Simulation summary

MoPtNi₂ (space group I4/mmm), (100) surface plane, film thickness 5.6 Å / LDA / calculated band gap: 0.0 eV
Fe₅Pt₄Ni (space group Pmmm), (110) surface plane, film thickness 4.3 Å / PBEsol / calculated band gap: 0.0 eV
Ni₆Ge₂Si (space group P6̄2m) / HSE12s / calculated band gap: 0.0 eV
TaNbPt₂Si₂ (space group Pmn2₁) / M06-SX / calculated band gap: 0.0 eV